Crystal, Symmetry, System, Method, Heat of formation [eV per atom], experiment
FeLi3N2, #72, -, r²SCAN, -0.56, -
Ni3Mn2Si3, #63, non-spin-polarized, r²SCAN, -0.27, -
Mo2WN, #12, -, r²SCAN, -0.18, -
AlIr2Mn2, #139, -, r²SCAN, -0.64, -
Zr2GeN4, #11, -, r²SCAN, -1.25, -
NiSi2S5, Cmcm, no spin, r²SCAN+rVV10, -0.64, -
SiSe3, P-1, -, r²SCAN+rVV10, -0.36, -
AgCl2, C2/m, -, r²SCAN+rVV10, -0.57, -
Cu2Ge2Te3, #145, -, r²SCAN+rVV10, -0.07, -
CaCl2, #225, -, r²SCANh, -2.72, "CaCl2 (Pnnm): formation enthalpy = -190 kcal/mol, or -2.746 eV/atom"
Fe5WSi2, #115, -, r²SCAN, -0.06, -
Ga6RuMn, #65, -, r²SCAN, -0.23, -
ZrFeO4, #1, -, r²SCAN+U, -2.56, -
Nb2MnN3, #194, -, r²SCAN, -1.08, -
VTaI6, #84, -, r²SCAN+U+rVV10, -0.57, -
Hf3LaAs4, #194, -, r²SCAN+rVV10, -1.23, -